compound & symmetry & case & functional & result \\
\hline
PdFeOTe & P4/nmm & (100) surface, 5.8 Å film & GGA-PBEsol & density of states within about 0.2 eV of the Fermi energy 0.645 states/eV per atom; spin polarisation of the electronic states near the Fermi level -41.69 %; maximum atom-resolved spin moment 3.075 Bohr magnetons \\
Hf1 Rh2 Y2 & P4/mbm, No. 127 & - & GGA-PBEsol & density of states within about 0.2 eV of the Fermi energy 0.727 states/eV per atom \\
Zr4CN3 & P4/mmm & - & r²SCAN+D3(BJ) & density of states within about 0.2 eV of the Fermi energy 0.289 states/eV per atom \\
ThCr2Si2-type SrRh₂As₂ (100) & - & 4.0 Å slab & HSE & density of states within about 0.2 eV of the Fermi energy 0.887 states/eV per atom \\